First-principles data

When C10H10AgN3O5 (space group P-1, no. 2) is calculated with r2SCAN+SOC, the electronic band gap at the r2SCAN+SOC level is 2.88 eV.